Computed values

rVV10 gives a two-dimensional structure of Re2SSe3 (space group P-1) (thickness 1 layer) a calculated band gap of 1.2 eV.
DFT-HSE06 predicts that a (010) film of SrAu2AgGe (about 9 Å thick ({100} on the underlying tetragonal axes), with Si for the outermost Ge) has a calculated band gap of 0.0 eV.
HLE17 gives KSeO4 (space group P-1) a calculated band gap of 3.9 eV.
HISS gives Sn6Cu2Au3Co (space group C2/m) a calculated band gap of 0.0 eV.
DFT-HSE06 predicts that a (100)-oriented Cu2ZrSi2 surface (space group I4/mmm) (7.4 Å thick) has a calculated band gap of 0.0 eV.
DFT (LDA) predicts that a (100)-cut slab of In3Ru (approximately 7 Å thick, with Ga on the outermost In sites) has a calculated band gap of 0.0 eV.
DFT-r2SCAN predicts that a (110)-cut slab of MnW2Ti (approximately 9 Å thick, with Zr on the outermost Ti sites) has a calculated band gap of 0.0 eV.
DFT-HSE06 predicts that Mn2Rh2CoIrSi2 (space group P-4m2) has a calculated band gap of 0.0 eV.